Computed values

When GdCuZn2 (space group Cmcm) is calculated with r2SCAN+rVV10, the energy above the convex hull of competing phases is 13 meV atom⁻¹ and the Fermi-level density of states is 0.47 per eV per atom.

When a (010) slab of Pb5TeO8 (space group P2_1/c, No. 14) is calculated with r2SCAN (remark: on (010), nearest to O), the r2SCAN activation energy for H2 dissociation from the gas phase is 0.776 eV and the r2SCAN transition-state energy for H2 dissociation is 0.78 eV.

We ran r2SCAN+rVV10 on AuCsTe2Se (space group C2/c, No. 15) and found that its V/N is 35.6 Å3/atom.

We ran an optimally tuned hybrid with spin-orbit coupling on stannite InZn2CuS4 (space group I-42m, No. 121) and found that its theoretical bandgap is 2.36 eV.